First-principles data

formula  space group  case  functional  remark  result
SrY2S3  P-3m1  (11-20) surface plane, 4.0 Å thick layer  r2SCAN+SOC  -  density of electronic states g(E) within roughly 0.2 eV on either side of the Fermi level 0.523 states/eV per atom
CoTeS2  R-3m  -  PBEsol  -  ΔEf -0.3 eV/atom
LaIrZn  Pnma  neutral Vac_Zn center, 24-atom cell, chemical potentials of the pure elements  SevenNet-l3i5 (machine-learned potential)  -  formation enthalpy 1.3 eV
Cs2Ca2PSb  P4mm  -  r2SCAN  -  bulk elastic modulus 20 GPa
AgGaSeSO8  Cm  -  r2SCAN  doubtful: the cell and its end members may not have kept one structure  mixing energy relative to AgGaSe2O8 and AgGaS2O8 in the C2/m structure 6.694 meV atom⁻¹
thortveitite-type Sc2Ge2O7  -  P_Ge center, site fraction 1/6  r2SCAN  -  total magnetization of the cell 1 Bohr magnetons; maximum atom-resolved spin moment 0.192 Bohr magnetons
CuHgSI  Pna21  neutral Cu_S center, 32-atom host supercell  HSE06  -  calculated widest gap in the density of states around EF 0.733 eV; calculated HOMO-LUMO energy gap ΔEHL 0.408 eV; total magnetization of the cell 1 Bohr magnetons; maximum atom-resolved spin moment 0.122 Bohr magnetons
Rb2AgRhCl6  P-3m1  (11-20) surface, 10.4 Å film  r2SCAN+D3(BJ)-ATM  -  electron affinity 4.5 eV
In6NPAs4  C2  Fe_In center (site 3 of 3), site fraction 1/24  PET-OMat-S (machine-learned potential)  -  energy of substitution 1.2 eV
Au2Ag3  C2/m  neutral B_i center, 30-atom supercell, Ag-rich conditions  r2SCAN  -  formation enthalpy 2.1 eV
MgZn2WN4  I-42m  -  r2SCAN+rVV10+SOC  doubtful: it includes the strain energy of another functional's geometry  ΔEf -0.6 eV/atom
Fe2CoNi3  P-3m1  -  PBEsol+DMFT  -  maximum dynamically screened moment of a d shell in the paramagnetic state 1.770 Bohr magnetons; largest instantaneous d-shell magnetic moment 2.363 Bohr magnetons; mass enhancement m*/m 2.898